DFT results

Calculations on the (113) surface plane of monoclinic NiHf<sub>3</sub>Ge<sub>3</sub> (space group C2/m) (no spin) with DFT (r2SCAN) yield a γ<sub>surf</sub> of 1.64 J/m².

Calculations on rhombohedral Au<sub>3</sub>PbO<sub>6</sub> (space group R-3) with DFT (r2SCAN) yield a B<sub>0</sub> of 71 GPa.

With DFT (r2SCAN), we obtain for monoclinic Ti<sub>23</sub>Zn<sub>12</sub>GeO<sub>60</sub> (space group Cm) a formation enthalpy of -2.75 eV per atom.

With r2SCAN+rVV10, we obtain for Hf4Cd2N (space group Fd-3m) a crystal density of 12.59 g/cm3, a decomposition energy (negative if stable) of 136 meV atom⁻¹, a cohesion energy of 5.42 eV per atom and a total density of states (TDOS) at E<sub>F</sub> of 0.59 per eV per atom.

Calculations on orthorhombic MgAg<sub>2</sub>SiSe<sub>4</sub> (space group Pmn2<sub>1</sub>) with r2SCAN+rVV10 yield a total magnetic moment per atom of 0.00 Bohr magnetons per atom.

Calculations on monoclinic In<sub>2</sub>Ag<sub>2</sub>Te<sub>3</sub>S (space group C2) with r2SCAN+rVV10 yield a formation energy of the most stable exchange antisite pair of 0.87 eV.

With DD-RSH-CAM with spin-orbit coupling, we obtain for orthorhombic LaSBr (space group Pbca) a calculated energy by which the lowest direct gap exceeds the band gap with the DD-RSH-CAM functional of 0.04 eV.

With DFT (r2SCAN), we obtain for a neutral N vacancy in ZnAl2GeN4 (space group Pmn21) a net moment change per monovacancy (ΔM<sub>vac</sub>) of 1 Bohr magnetons.

Calculations on the gadolinium silver bromide GdAg3Br6 (space group #5) with r2SCAN+rVV10 (remark: the magnetic order is undecided) yield a highest magnetic moment on any atom of 6.96 Bohr magnetons, a saturation magnetic polarisation J<sub>s</sub> of 0.29 T and an energy change from FM to the most stable non-FM ordering of 0.0 meV per magnetic atom.

Calculations on cubic V<sub>2</sub>TiO<sub>7</sub> (space group Pa-3) with r2SCANh yield a calculated smallest direct gap of 3.25 eV, a crystal density of 2.79 g/cm3 and a decomposition energy (negative if stable) of -19 meV atom⁻¹.

With G0W0 from HSE06, we obtain for Hg3CdTe4 (space group P-43m) (start: HSE06) a lowest direct HSE06+G0W0 bandgap of 0.43 eV and an E<sub>g</sub>^dir − E<sub>g</sub> (HSE06+G0W0) of 0.00 eV.

With DFT (r2SCAN), we obtain for Ta3Mo2Os (space group P-3m1) a formation enthalpy of -0.38 eV per atom.

Calculations on rhombohedral WLiO<sub>3</sub> (space group R3c) with r2SCAN+rVV10 yield a B<sub>0</sub> of 149 GPa.

Calculations on the (0001) surface plane of hexagonal LiBC (space group P6<sub>3</sub>/mmc) with DFT (r2SCAN) yield a work function Φ of 1.52 eV.

With an optimally tuned hybrid with spin-orbit coupling, we obtain for monoclinic WBi<sub>2</sub>O<sub>6</sub> (space group C2/m) a calculated band gap of 3.15 eV.

With r2SCAN+rVV10, we obtain for SrCdBi2 (space group P4/nmm) a calculated band gap of 0.00 eV.

With DFT (r2SCAN), we obtain for BeAg2SiS4 (space group #82) a B<sub>0</sub> of 74 GPa.

Calculations on tetragonal InAg<sub>2</sub>BO<sub>4</sub> (space group I-4) with hybrid DFT (HSE06) yield a calculated band gap of 1.40 eV.

Calculations on alpha-VNaO<sub>3</sub> with DFT (r2SCAN) yield a B<sub>0</sub> of 37 GPa.

Calculations on the (150) surface of LiHgI3 (space group Cmc21) with r2SCAN+rVV10 (remark: perhaps lowered by a distortion) yield a γ<sub>surf</sub> of 0.21 J/m².

With DFT (r2SCAN), we obtain for the (0001) surface of HfSn2 (space group P6222) an adsorption energy of the undissociated H<sub>2</sub>O molecule with the r²SCAN meta-GGA of -1.02 eV.

With r2SCAN+rVV10, we obtain for monoclinic Ta<sub>2</sub>Te<sub>2</sub>Se (space group C2/m) a shear elastic modulus of 27 GPa and a Young's modulus (Y) of 68 GPa.

With r2SCAN+U, we obtain for Mg24HgZn4Ni3O32 (space group I4/mmm) a shear elastic modulus of 114 GPa and a Young's modulus (Y) of 281 GPa.

With DFT (r2SCAN), we obtain for tetragonal MnHg<sub>8</sub>Cu<sub>8</sub>Ag<sub>8</sub>Ge<sub>7</sub>S<sub>32</sub> (space group I-4) a highest magnetic moment on any atom of 3.63 Bohr magnetons, a saturation magnetic polarisation J<sub>s</sub> of 0.03 T, a magnitude of the spin polarization at the Fermi level of 99 % and an energy change from FM to the most stable non-FM ordering of 16 meV per magnetic atom.

With hybrid DFT (HSE06), we obtain for monoclinic SnHgAg<sub>2</sub>Te<sub>3</sub>S (space group Cm) a calculated smallest direct gap of 0.56 eV and a calculated band gap with SOC of 0.40 eV.

With the study of adsorption in HSE06 (starting from r2SCAN+rVV10's structures), we obtain for the (100) surface plane of monoclinic LaAs<sub>2</sub>P<sub>3</sub> (space group P2<sub>1</sub>/m) an E<sub>ads</sub>(O) from HSE06 of -0.08 eV, an E<sub>ads</sub>(S) from HSE06 of -0.37 eV and an E<sub>ads</sub>(O) − E<sub>ads</sub>(S) (HSE06) of 0.293 eV.

Calculations on the (0001) surface plane of hexagonal AgNi<sub>3</sub>CaB (space group P6/mmm) with the study of adsorption in the RPA (on RPBE's orbitals and structures) yield a RPA energy of atop CO relative to its most stable non-atop site of -0.10 eV.

With DFT (r2SCAN), we obtain for the (001) surface plane of monoclinic Zn<sub>2</sub>Au<sub>8</sub>Sb (space group C2/m) a work function Φ of 4.71 eV.

Calculations on V<sub>N</sub><sup>0</sup> in cubic Cr<sub>3</sub>Nb<sub>3</sub>N (space group Fd-3m) with DFT (r2SCAN) yield a net moment change per monovacancy (ΔM<sub>vac</sub>) of -0.14 Bohr magnetons.

With DFT (r2SCAN), we obtain for L12 Pd<sub>3</sub>V a total magnetic moment per atom of 0.00 Bohr magnetons per atom.

Calculations on monoclinic Ni<sub>3</sub>Fe<sub>2</sub> (space group C2/m) with DFT (r2SCAN) yield a volume of 11.1 A^3/atom.

Calculations on tetragonal ordered CdTe<sub>0.5</sub>Se<sub>0.5</sub> (space group P-4m2) with r2SCAN+rVV10 yield a formation enthalpy of -0.61 eV per atom.